First-principles data

We ran r²SCAN + one-dimensional multiphonon theory with HSE06 coupling on a Bi substitutional on Si ($\mathrm{Bi_{Si}}$) in Si$_2$N$_2$O (Cmc2$_1$) (net spin 0 μB at charge +1 and 1 μB at charge 0) (remark: such values missed their lab check badly, and real capture can be far faster) and found that its hole capture cross section by direct multiphonon emission at 300 K for the defect in charge state 0 is 5.8e-16 cm².